DFT results

Task: estimate the r2SCAN result for cubic Ti4Co25 (I-43m, No. 217).
Answer: net magnetic moment 1.37 μB/atom

Q: What does r2SCAN+rVV10 give for the (100) surface of monoclinic AgC2O2 (P21/c, No. 14)?
A: The ionization energy is 5.64 eV.

Q: What does Boltzmann equation in PBEsol give for Hf2InN (P63/mmc) (temperature: 300)?
A: The mean width of the phonons, as a share of their frequency, at 300 K by the Boltzmann equation in PBEsol is 0.45 % and the share of the lattice thermal conductivity that is tunnelling between modes at 300 K by the Boltzmann equation in PBEsol is 0.40 %.

Task: estimate the r2SCANh, of the electrons alone, at long wavelengths result for monoclinic Mg2HgSe3 (Cc, No. 9).
Answer: birefringence 0.034 and refractive index 2.313

Q: What does r2SCANh give for LaAgO2 (R-3m)?
A: The net magnetic moment is 0.00 μB/atom.

Q: What does Meep, on r2SCAN give for cubic perovskite strontium ferrate(IV) (Pm-3m, No. 221)?
A: The wire-grid extinction ratio at 248 nm is 3.4 dB and the wire-grid transmittance at 248 nm is 57 %.

Experimentally, LiMnVF6 (P321) has a density of 3.705 g/cm³ (trigonal, LiMnGaF6 type, X-ray density).
Q: What does r2SCAN+U give for LiMnVF6 (P321)?
A: The density is 3.70 g/cm³ and the energy above competing phases is -13 meV/atom.

Task: estimate the r2SCAN+U result for the (10-13) surface of Mn4Ta2O9 (P-3c1).
Answer: surface energy 1.01 J/m2

Q: What does r2SCANh give for tetragonal AgCu2SbTe4 (I-42m, No. 121)?
A: The net magnetic moment is 0.00 μB/atom.

Q: What does r2SCAN+rVV10 give for ZnInGeAs3 (Cm)?
A: The density is 5.47 g/cm³, the energy above competing phases is 26 meV/atom, the cohesive energy is 3.17 eV/atom and the states at Fermi level is 0.00 per eV per atom.

Q: What does r2SCAN with spin-orbit coupling, on the junction's k-mesh give for orthorhombic Mg2PtO4 (Imma, No. 74) (plane: (1 0 0), donors: 5, acceptors: 5, bias: 0.3)?
A: The calculated band gap of the junction's crystal, with spin-orbit coupling is 1.60 eV.

Task: estimate the r2SCAN result for Fe3Co4Ge2 (P-3m1).
Answer: shear modulus 93 GPa and Young's modulus 238 GPa

Q: What does r2SCAN give for CaSn(AsO4)2 (C2/c)?
A: The net magnetic moment is 0.00 μB/atom.

Task: estimate the r2SCAN result for HfTi2O (Cmmm).
Answer: volume 14.5 Å³/atom

Task: estimate the r2SCAN result for NiSn (P63/mmc).
Answer: shear modulus 55 GPa and Young's modulus 143 GPa

Q: What does an independent-particle absorption spectrum (r2SCAN, shifted to G0W0's gap) give for orthorhombic Ba2In2O5 (barium indium oxide) (Ima2, No. 46) (gap: G0W0, wavelength: 589, thickness: 500)?
A: The calculated height of the onset of absorption above the band gap is 0.80 eV, the refractive index at 589 nm is 2.01 and the birefringence at 589 nm is 0.086.

Q: What does Boltzmann equation in the hybrid HSE06 give for Ni2Mn3O8 (C2/m) (temperature: 300)?
A: The mean width of the phonons, as a share of their frequency, at 300 K by the Boltzmann equation in HSE06 is 0.92 % and the share of the lattice thermal conductivity that is tunnelling between modes at 300 K by the Boltzmann equation in HSE06 is 1.24 %.

Task: estimate the r2SCAN result for B2 VFe.
Answer: density 7.01 g/cm³, energy above competing phases 55 meV/atom, cohesive energy 4.72 eV/atom and states at Fermi level 0.81 per eV per atom

Q: What does r2SCAN+rVV10 give for the (51-2) surface of monoclinic RbBi4Se7 (C2/m, No. 12)?
A: The surface energy is 0.33 J/m2.

Task: estimate the r2SCAN result for the (012) surface of orthorhombic YWN2 (Pnma, No. 62).
Answer: surface energy 1.80 J/m2

Q: What does r2SCAN give for tetragonal C5N4 (I-4, No. 82)?
A: The formation energy is 0.41 eV/atom.

Task: estimate the HSE06 result for orthorhombic Ba3InN (Imma, No. 74).
Answer: calculated band gap 0.00 eV

Q: What does Boltzmann equation in r2SCAN give for monoclinic CaY2Te4 (P2/m, No. 10)?
A: The share of the lattice thermal conductivity that is tunnelling between modes at 300 K by the Boltzmann equation in r2SCAN is 2.81 %, the ratio of the best direction's lattice thermal conductivity to the worst's at 300 K by the Boltzmann equation in r2SCAN is 2.13, the lattice thermal conductivity in its worst direction at 300 K by the Boltzmann equation in r2SCAN is 1.97 W/(m K), the mean width of the phonons, as a share of their frequency, at 300 K by the Boltzmann equation in r2SCAN is 1.27 % and the mean lattice thermal conductivity in r2SCAN at 300 K is 3.24 W/(m K).

Q: What does r2SCAN give for orthorhombic K2Sn3O7 (Pnma, No. 62)?
A: The density is 5.37 g/cm³, the energy above competing phases is -61 meV/atom and the cohesive energy is 4.50 eV/atom.

Q: What does PBEsol, with the gap widened to HSE06's give for tetragonal Cd3BeS4 (I-42m, No. 121)?
A: The electronic permittivity with the gap widened to HSE06's is 5.3 and the static permittivity with the gap widened to HSE06's is 8.9.

Task: estimate the r2SCAN result for rhombohedral MgCdTeSe (R3m, No. 160).
Answer: volume 30.8 Å³/atom

Q: What does r2SCAN, at 300 K with vibrations give for rhombohedral Y9Al5S21 (R3, No. 146)?
A: The volume at 300 K with vibrations by r2SCAN is 21.28 Å³ per atom.

Task: estimate the r2SCAN, from the Fermi surface result for LiNi2Si (Fm-3m).
Answer: mean plasma frequency 6.96 eV

Task: estimate the r2SCAN+U result for NiVF6 (R-3).
Answer: net magnetic moment 0.00 μB/atom

Task: estimate the r2SCAN result for the (211) surface of Ba2YbNbO6 (Fm-3m).
Answer: surface energy 1.34 J/m2

Q: What does r2SCAN with the coupling to phonons give for monoclinic Y5ZrN4 (C2/m, No. 12)?
A: The Sommerfeld coefficient γ in r2SCAN, with any correction for spin-orbit coupling is 9.58 mJ/(mol K²).

Task: estimate the r2SCAN+U result for rhombohedral CaVO2 (R-3m, No. 166).
Answer: largest atomic moment 2.20 μB, magnetisation 0.00 T and lead of parallel spins over the best other order -129 meV per magnetic atom